Q: What does rVV10 give for orthorhombic Sn2AsBr [Amm2, orthorhombic] (pressurized to 0.5 GPa)?
A: The cell volume per atom is 28.7 A^3/atom.

Task: estimate the revPBE result for rhombohedral FePt [R-3m, rhombohedral] (remark: doubtful: it includes the strain energy of another functional's geometry).
Answer: ΔE relative to the CsCl-type structure -51.69 meV per atom

In experiments on GaP (F-43m), the electron mass is 0.25 m_e (n-type, cyclotron mass, B along [100], pulsed-field cyclotron resonance).
Task: estimate the LDA result for zinc-blende GaP [F-43m, cubic] (+3% shear, axes [110] and [001]) (remark: doubtful).
Answer: average electron effective mass 0.19 m_e

Task: estimate the PBEsol result for Cd4ZnSe5 [I-4m2].
Answer: cell volume per atom 27.0 A^3/atom

Task: estimate the PBEsol result for Mg2ZnO3 [P-3m1] (+1% biaxial strain in the (0001) plane).
Answer: average electron effective mass 0.30 m_e

Q: What does PBEsol give for hexagonal YGaO3 [P6_3/mmc, hexagonal] (remark: without LO-TO splitting)?
A: The highest optical phonon frequency at Γ is 708 cm-1.

Q: What does MACE-MPA-0 (machine-learned potential) give for tetragonal Ag2La2Si3O10 [I4/mmm, tetragonal] (remark: doubtful: the cell is unstable against strain in DFT)?
A: The elastic stiffness c11 is 273.1 GPa, the elastic stiffness c12 is 119.8 GPa, the elastic stiffness c13 is 92.48 GPa, the elastic stiffness c33 is 175.5 GPa and the elastic stiffness c44 is -13.60 GPa.

Task: estimate the PBEsol result for PdNiSn2 [P-3m1] (remark: without LO-TO splitting).
Answer: highest optical phonon frequency at Γ 234 cm-1